melt-quenched amorphous silver-selenium (19 at.% Ag and 81 at.% Se) / r2SCAN+rVV10 (remark: a learned potential made the glass; this method failed its lab check; its conductivities tend to be low) / Allen-Feldman thermal conductivity at room temperature 0.175 W/m·K / thermal diffusivity D at room temperature 0.115 mm²/s